At the r2SCAN level, scheelite lutetium orthovanadate (at 10 GPa) shows a lowest optical phonon at the zone centre (negative if imaginary) of 122.9 cm⁻¹.